monoclinic Al$_2$ZnNi$_2$Fe (Pm) by PET-OMat-S (machine-learned potential) → volume per atom 11.9 Å3/atom
Na6BiSbO8 (P2), -3% biaxial strain in the (100) plane by SevenNet-0 (machine-learned potential) → volume per atom 12.7 Å3/atom